Calculated properties

a-SiO2 (4.1 OH/nm²), band of the O-H stretch of hydrogen-bonded OH bonded to Si (the 3rd highest in wavenumber of 3 such; one mode per cell) at the reacting site after the step O-H* + SiMe3(NMe2) → O-SiMe2(NMe2)* + CH4, 1.5 nm² per periodic cell; DFT-PBEsol (remark: not checked against measurements; one small patch, and a learned potential made the glass; the product may have lower forms; rough, from few k-points); per-cell infrared absorption intensity summed over x and y in the surface plane 3300 km/mol
Mo(110)-(2×1) with 0.5 ML of O in threefold hollow sites, N atom (bonded to 2 C and Si) of intact adsorbed SiH3(NiPr2), adsorbate coverage of 0.89 per nm²; r2SCAN+rVV10 (remark: at best metastable, as a reacted form is lower); N-C bond distance 1.48 Å; N-Si bond distance 1.69 Å; height z (z = 0 at the top heavy atom of the adsorbate-free surface) 3.2 Å